Formula & Space group & Functional & Result \\
\hline
Cs₂Pd₄S₁₇U₆ & No. 128 & r2SCAN & E_form -1.47 eV/atom \\
Fr₂O₃Os & No. 194 & r²SCAN+rVV10 & number of 5d electrons per osmium atom in filled states 5.7; band center ε_5d − E_VBM of occupied Os states -3.72 eV; number of 2p electrons per oxygen atom in filled states 4.9; band center ε_2p − E_VBM of occupied O states -4.28 eV \\
La₂Pd₂Sn & No. 71 & r2SCAN & shear modulus G 26.7 GPa; Young's modulus (Y) 72.2 GPa; Poisson ratio 0.35; calculated density 8.28 g cm⁻³; bulk modulus 81.0 GPa; Ranganathan–Ostoja-Starzewski anisotropy index 0.45 \\
Sr3Sn2MoO9 & C2/m & r²SCAN+U & electron effective mass mn* (density of states) 4.2 m0; effective density of states at the conduction band edge at 300 K 2.2e+20 cm⁻³; energy of the next same-spin conduction band above the lowest conduction band 0.74 eV; mh* 8.3 m0; mdh* 7.7 m0; Nv at 300 K 5.4e+20 cm⁻³ \\